{"compound": "Fe2Co2Pd4As3P", "space_group": "Fmm2, No. 42", "system": "sheared by +3.6% between the [010] and [001] axes", "method": "optB88-vdW", "near-Fermi-level density of states (DOS, window half-width ≈ 0.4 eV) [states/eV per atom]": 0.829}
{"compound": "SrFeN2", "space_group": "Cmce, No. 64", "system": "+0.75% equibiaxial strain in (100)", "method": "r2SCAN+rVV10", "near-Fermi-level density of states (DOS, window half-width ≈ 0.4 eV) [states/eV per atom]": 0.607}
{"compound": "HfTi2Si3", "space_group": "P-1", "method": "HSE", "near-Fermi-level density of states (DOS, window half-width ≈ 0.4 eV) [states/eV per atom]": 0.309}
{"compound": "Zr2TiCo3Cu6", "space_group": "Cmcm", "method": "GGA-PBEsol", "near-Fermi-level density of states (DOS, window half-width ≈ 0.4 eV) [states/eV per atom]": 0.371, "relative energy E_rel (reference: Fmmm ordering) [meV atom⁻¹]": -2.070}
{"compound": "PuPd2Si2", "space_group": "I4/mmm, No. 139", "system": "+1.6% equibiaxial strain in (110)", "method": "GGA-PBEsol", "near-Fermi-level density of states (DOS, window half-width ≈ 0.4 eV) [states/eV per atom]": 1.627, "energy relative to the unstrained structure [meV atom⁻¹]": 4.296, "average in-plane stress (σ_xx + σ_yy)/2 (tensile > 0) [GPa]": 2.671}
{"compound": "CrV2MoN4", "space_group": "P-3m1, No. 164", "system": "9% unlike-species pairs, P-3m1 ordering", "method": "r²SCAN", "near-Fermi-level density of states (DOS, window half-width ≈ 0.4 eV) [states/eV per atom]": 0.461, "energy relative to the P3m1 ordering with 9% unlike pairs [meV atom⁻¹]": -0.940}
{"compound": "Sr3Fe2O4Br2", "space_group": "I4/mmm, No. 139", "method": "HSEsol", "remark": "doubtful: the run may have ended in a false, metastable or unconverged electronic or spin state", "near-Fermi-level density of states (DOS, window half-width ≈ 0.4 eV) [states/eV per atom]": 0.076, "spin polarization near E_F [%]": -99.94}
{"compound": "lacunar spinel Nb4GaS8", "method": "TM", "near-Fermi-level density of states (DOS, window half-width ≈ 0.4 eV) [states/eV per atom]": 0.502}
{"compound": "BaSr2CaMg4Co4Ga8", "space_group": "I4/mmm, No. 139", "method": "r²SCAN", "near-Fermi-level density of states (DOS, window half-width ≈ 0.4 eV) [states/eV per atom]": 0.519}
{"compound": "CaCu4As2", "space_group": "P42/mnm", "method": "rev-vdW-DF2", "near-Fermi-level density of states (DOS, window half-width ≈ 0.4 eV) [states/eV per atom]": 0.236}
{"compound": "Ga2Al4N5P", "space_group": "P3m1", "method": "HSE", "near-Fermi-level density of states (DOS, window half-width ≈ 0.4 eV) [states/eV per atom]": 0.029}
{"compound": "Ru2PdNiSiGe3", "space_group": "P1, No. 1", "system": "50% unlike-species pairs, P1 ordering", "method": "GGA-PBEsol", "near-Fermi-level density of states (DOS, window half-width ≈ 0.4 eV) [states/eV per atom]": 0.372, "Hill-averaged shear modulus G_H [GPa]": 75.73, "isotropic Young's modulus in the Voigt–Reuss–Hill (VRH) scheme [GPa]": 199.0, "maximum zone-centre vibrational frequency of the computational cell [1/cm]": 375.7, "relative energy E_rel (reference: Cm ordering) [meV atom⁻¹]": -1.506, "ν_H": 0.314}